DFT results

LDA gives RbCoBiCl6 in P312 (remark: doubtful: it includes the strain energy of another functional's geometry) a formation energy of -1.22 eV per atom.